Computed values

A Ga atom (bonded to 4 O; 3.02 Å from the defect) at interstitial H (charge +1; as a hydroxyl; nearest metals Zn at 2.4 Å, Zn at 2.4 Å, Zn at 2.4 Å, Zn at 2.7 Å and Ga at 2.7 Å) in amorphous Ga-Zn oxide (Ga:Zn = 1:1) was studied in LAK on r²SCAN geometries (remark: such values missed their lab check; a learned potential made the glass), where its ⁷¹Ga C_Q equals -15.8 MHz.
Within HSE06 on r²SCAN geometries, a Ga atom (bonded to 4 O; to 5 O without the defect; 1.73 Å from the defect) at an O vacancy (charge 0; the missing O was bonded to 3 Ga; nearest metals Ga at 1.6 Å, Ga at 1.7 Å, Ga at 1.8 Å, Ga at 3.2 Å and Ga at 3.4 Å) in a-Ga2O3 (remark: such values missed their lab check; a learned potential made the glass) is found to have a ⁷¹Ga C_Q of 12.8 MHz.
A Ga atom (bonded to 4 O; 3.26 Å from the defect) at interstitial H (charge -1; as a hydroxyl; nearest metals Ga at 2.4 Å, Ga at 2.5 Å, Ga at 2.6 Å, Ga at 3.1 Å and Ga at 3.2 Å) in a-GaZnO (Ga:Zn = 5:1) was studied in LAK on r²SCAN geometries (remark: such values missed their lab check; a learned potential made the glass; metals trap two of the electrons; includes a lasting rearrangement of the glass), where its ⁷¹Ga C_Q equals 20.1 MHz.
A Ga atom (bonded to 4 O; 2.76 Å from the defect) at interstitial H (charge -1; as H on metal; nearest metals Ga at 1.8 Å, In at 1.9 Å, Ga at 2.8 Å, Ga at 3.0 Å and Zn at 3.2 Å) in amorphous phase of In-Ga-Zn-O with 1:4:1 cation stoichiometry was studied in LAK on r²SCAN geometries (remark: such values missed their lab check; a learned potential made the glass; usually not the lowest form at this charge), where its ⁷¹Ga C_Q equals 13.4 MHz.
A Ga atom (bonded to 5 O; 3.97 Å from the defect) at an O vacancy (charge +2; the missing O was bonded to 2 Ga and 1 Zn; nearest metals Zn at 2.1 Å, Ga at 2.4 Å, Zn at 2.9 Å, Ga at 2.9 Å and In at 3.1 Å) in a-InGaZnO4 was studied in r2SCAN (remark: such values missed their lab check; a learned potential made the glass), where its ⁷¹Ga C_Q equals -22.8 MHz and its ηQ equals 0.62.
Within LAK on r²SCAN geometries, a Ga atom (bonded to 5 O; 2.69 Å from the defect) at interstitial H (charge +1; as a hydroxyl; nearest metals Ga at 2.5 Å, Ga at 2.7 Å, Ga at 2.7 Å, In at 2.7 Å and Ga at 3.3 Å) in a-InGaO (In:Ga = 1:2) (remark: such values missed their lab check; a learned potential made the glass) is found to have a ⁷¹Ga C_Q of 30.1 MHz.
A Ga atom (bonded to 4 O; 3.81 Å from the defect) at an O vacancy holding one H (charge -1; as H on metal; the missing O was bonded to 1 Ga and 3 Zn; nearest metals Zn at 1.8 Å, Zn at 1.9 Å, Ga at 2.3 Å, Zn at 2.4 Å and Zn at 3.3 Å) in a-GaZnO (Ga:Zn = 1:2) was studied in HSE06 on r²SCAN geometries (remark: such values missed their lab check; a learned potential made the glass; metals trap two of the electrons, and in HSE06 such forms are almost never as stable as charge +1; includes a lasting rearrangement of the glass; the sign means little, as η is near 1), where its ⁷¹Ga C_Q equals -11.6 MHz.
A Ga atom (bonded to 4 O; 3.56 Å from the defect) at interstitial H (charge +1; as a hydroxyl; nearest metals Zn at 2.4 Å, In at 2.7 Å, In at 2.7 Å, In at 2.8 Å and Zn at 2.9 Å) in amorphous phase of In-Ga-Zn-O with 2:1:2 cation stoichiometry was studied in HSE06 on r²SCAN geometries (remark: such values missed their lab check; a learned potential made the glass), where its ⁷¹Ga C_Q equals 13.0 MHz.
Within r2SCAN, a Ga atom (bonded to 5 O at 1.88 to 1.98 Å) (the lower in coupling of 2 such) in a-InGaO (In:Ga = 1:5) (quenched structure 7, no defects) (remark: such values missed their lab check; a learned potential made the glass) is found to have a ⁷¹Ga C_Q of 15.1 MHz and a ηQ of 0.89.
A Ga atom (bonded to 4 O; 2.65 Å from the defect) at an O vacancy holding one H (charge -1; as H on metal; the missing O was bonded to 1 In, 2 Ga and 1 Zn; nearest metals Ga at 1.8 Å, Ga at 2.2 Å, In at 2.5 Å, Ga at 3.0 Å and Zn at 3.2 Å) in amorphous phase of In-Ga-Zn-O with 3:2:1 cation stoichiometry was studied in HSE06 on r²SCAN geometries (remark: such values missed their lab check; a learned potential made the glass; it may ionize in a larger cell; metals trap two of the electrons, and in HSE06 such forms are almost never as stable as charge +1; includes a lasting rearrangement of the glass), where its ⁷¹Ga C_Q equals 8.9 MHz.
Within HSE06 on r²SCAN geometries, a Ga atom (bonded to 4 O; 3.81 Å from the defect) at an O vacancy holding one H (charge +1; as H on metal; the missing O was bonded to 2 Ga and 1 Zn; nearest metals Ga at 2.1 Å, Zn at 2.4 Å, Ga at 2.5 Å, Ga at 2.6 Å and Zn at 3.2 Å) in a-GaZnO (Ga:Zn = 2:1) (remark: such values missed their lab check; a learned potential made the glass) is found to have a ⁷¹Ga C_Q of 29.4 MHz.
A Ga atom (neighbours O at 1.84, 1.84 and 1.85 Å; H at 1.62 Å; nearest metal Ga at 3.11 Å; 1.62 Å from the defect) at an O vacancy holding one H (charge +1; as H on metal; the missing O was bonded to 1 In and 2 Ga; nearest metals Ga at 1.8 Å, In at 2.2 Å, Ga at 2.5 Å, Ga at 3.4 Å and Ga at 3.8 Å) in amorphous phase of In-Ga-Zn-O with 2:3:1 cation stoichiometry was studied in HSE06 on r²SCAN geometries (remark: such values missed their lab check; a learned potential made the glass), where its ⁷¹Ga C_Q equals 8.6 MHz and its ηQ equals 0.50.
A Ga atom (bonded to 4 O; 3.72 Å from the defect) at an O vacancy holding one H (charge +1; as H on metal; the missing O was bonded to 1 In, 1 Ga and 1 Zn; nearest metals Ga at 1.8 Å, Zn at 2.3 Å, In at 2.6 Å, Ga at 3.2 Å and Zn at 3.3 Å) in amorphous phase of In-Ga-Zn-O with 1:2:1 cation stoichiometry was studied in r2SCAN (remark: such values missed their lab check; a learned potential made the glass; the sign means little, as η is near 1), where its ⁷¹Ga C_Q equals 25.9 MHz and its ηQ equals 0.97.
A Ga atom (bonded to 5 O; 2.96 Å from the defect) at interstitial H (charge +1; as a hydroxyl; nearest metals In at 2.4 Å, Zn at 2.6 Å, In at 2.6 Å, In at 2.9 Å and Ga at 3.0 Å) in amorphous phase of In-Ga-Zn-O with 3:1:1 cation stoichiometry was studied in HSE06 on r²SCAN geometries (remark: such values missed their lab check; a learned potential made the glass), where its ⁷¹Ga C_Q equals -13.7 MHz.
Within r2SCAN, a Ga atom (bonded to 4 O; 3.92 Å from the defect) at interstitial H (charge -1; as H on metal; nearest metals Zn at 1.6 Å, Zn at 1.7 Å, Ga at 3.0 Å, Ga at 3.1 Å and Zn at 3.6 Å) in amorphous phase of In-Ga-Zn-O with 1:1:4 cation stoichiometry (remark: such values missed their lab check; a learned potential made the glass; usually not the lowest form at this charge) is found to have a ⁷¹Ga C_Q of 12.5 MHz and a ηQ of 0.46.
Within LAK on r²SCAN geometries, a Ga atom (bonded to 4 O; 2.61 Å from the defect) at an O vacancy (charge +2; the missing O was bonded to 1 Ga and 3 Zn; nearest metals Zn at 2.0 Å, Zn at 2.4 Å, Zn at 2.6 Å, Ga at 2.6 Å and Zn at 3.0 Å) in amorphous Ga-Zn oxide (Ga:Zn = 1:5) (remark: such values missed their lab check; a learned potential made the glass) is found to have a ⁷¹Ga C_Q of 25.5 MHz.
A Ga atom (bonded to 4 O; 2.49 Å from the defect) at interstitial H (charge -1; as a hydroxyl; nearest metals Ga at 2.3 Å, Ga at 2.5 Å, In at 2.5 Å, In at 3.2 Å and In at 3.2 Å) in a-InGaO (In:Ga = 1:1) was studied in r2SCAN (remark: such values missed their lab check; a learned potential made the glass; metals trap two of the electrons, and in HSE06 such forms are almost never as stable as charge +1; includes a lasting rearrangement of the glass), where its ⁷¹Ga C_Q equals 19.7 MHz and its ηQ equals 0.47.